Computed values

| Crystal | Space group | Case | Functional | Result |
|---|---|---|---|---|
| Br6 Ca1 Na2 Sn1 | #146 | neutral Na vacancy (V_Na) (site 1 of 2), 30-atom cell | SCAN+rVV10 | net spin magnetisation per cell 1 μ_B; largest atomic spin magnetic moment 0.286 μ_B |
| (010) Pb1 S1 Se1 Sn1 surface | #8 | 8.5 Å film | LDA | conduction band minimum below the vacuum level 4.2 eV |